Calculations on tantalum at the tungsten position (site 5 of 5) in W₅MoIr₅Cu [Pm] (1-in-10 replacement) with DFT (LDA) (remark: doubtful: it includes the strain energy of another functional's geometry) yield a substitution energy of -0.54 eV. Calculations on tin at the germanium position in CaLaPd₄Ge₂ [P6̄m2] (1-in-8 replacement) with MACE-MPA-0 (machine-learned potential) yield a substitution energy of -0.04 eV. Calculations on cobalt at the nickel position (next to 3 Ge, 3 Ni, 1 Pt and 3 Si) in Pt₃Ni₅Ge₃Si₅ [Cm] (1-in-10 replacement) with DFT-HSE06 (remark: doubtful: it includes the strain energy of another functional's geometry) yield a substitution energy of 0.36 eV. Calculations on Ga substituting for Si in IrNiSi [F-43m] (1 in 8) with rev-vdW-DF2 (remark: doubtful: it includes the strain energy of another functional's geometry) yield a substitution energy of 1.52 eV. Calculations on C substituting for Pb in α-PbO2 [Pbcn] (1 in 8) with PET-OMat-S (machine-learned potential) yield a substitution energy of 2.27 eV. Calculations on germanium at the tantalum position in beta-trilithium tantalate (1-in-4 replacement) with DFT (LDA) (remark: doubtful: it includes the strain energy of another functional's geometry) yield a substitution energy of 7.38 eV. With DFT-r2SCAN, we obtain for Sb substituting for Ge in La6SiGe2Se3 [P-1] (1 in 6) a substitution energy of -1.22 eV. Calculations on Si substituting for C (next to 2 Ta and 4 Ti) in TaTi4C5 [I4/m] (1 in 15) with BEEF-vdW (remark: doubtful: it includes the strain energy of another functional's geometry) yield a substitution energy of 3.50 eV. With DFT-HSE06, we obtain for tantalum at the zirconium position in Zr₂Ni₂GeSb [Fdd2] (1-in-8 replacement) a substitution energy of 2.17 eV. With DFT-HSE06, we obtain for titanium at the scandium position in Sc₂CdSe₄ [I4₁/amd] (1-in-8 replacement) a substitution energy of 1.64 eV. Calculations on nickel at the copper position in infinite-layer CaCuO₂ (1-in-8 replacement) with r²SCAN+rVV10 (remark: doubtful: the cells may be in different spin or electronic states, so their differences needn't come from the stated change) yield a substitution energy of -0.48 eV. Calculations on molybdenum at the tin position in IrSn [P3̄m1] (1-in-18 replacement) with SOGGA (remark: doubtful: it includes the strain energy of another functional's geometry) yield a substitution energy of 1.47 eV. Calculations on hafnium at the calcium position (8-fold site) in Ca₄MgAg₅ [P4/mmm] (1-in-16 replacement) with vdW-DF2 (remark: doubtful: it includes the strain energy of another functional's geometry) yield a substitution energy of 1.89 eV. Calculations on Fe substituting for Ni in CaNi4Sn2 [I4/mcm] (1 in 16) with r²SCAN+rVV10 (remark: doubtful: it includes the strain energy of another functional's geometry) yield a substitution energy of 0.77 eV. Calculations on zirconium at the scandium position (site 2 of 3) in Sc₅GaN₆ [C2/m] (1-in-15 replacement) with DFT (LDA) (remark: doubtful: it includes the strain energy of another functional's geometry) yield a substitution energy of -0.08 eV. With BEEF-vdW, we obtain for tellurium at the chlorine position in Ba₃SiCl₂ [Immm] (1-in-10 replacement) (remark: doubtful: it includes the strain energy of another functional's geometry) a substitution energy of 1.00 eV. With SevenNet-l3i5 (machine-learned potential), we obtain for hafnium at the titanium position in TiNb₄WC₄ [P1̄] (1-in-4 replacement) a substitution energy of 0.10 eV. Calculations on W substituting for Zr (site 3 of 5) in ScZr12Zn3 [P4/mmm] (1 in 24) with DFT-r2SCAN yield a substitution energy of 0.96 eV. With DFT-PBEsol, we obtain for Cl substituting for I (site 2 of 2) in a sheet of Bi2SSeI2 (1 in 12) a substitution energy of -0.43 eV. With DFT-r2SCAN, we obtain for germanium at the antimony position (site 3 of 4) in In₃GaAl₂Sb₆ [Pmm2] (1-in-24 replacement) (remark: doubtful) a substitution energy of 0.83 eV. Calculations on In substituting for Sn (next to 4 S and 2 Se) in ZrSnS3Se [C2/m] (1 in 4) with DFT-HSE06 (remark: doubtful: it includes the strain energy of another functional's geometry) yield a substitution energy of 0.65 eV. With MACE-MPA-0 (machine-learned potential), we obtain for silicon at the nitrogen position (next to 1 Mg and 3 Sc) in MgSc₆SnN₈ [P4̄2m] (1-in-16 replacement) a substitution energy of 5.09 eV. With mBEEF, we obtain for ruthenium at the silicon position in SiN₂ [Pa3̄] (1-in-16 replacement) a substitution energy of 5.43 eV. With DFT-PBEsol, we obtain for tellurium at the selenium position (site 1 of 3) in MgZr₄Se₈ [C2/m] (1-in-16 replacement) a substitution energy of 0.82 eV.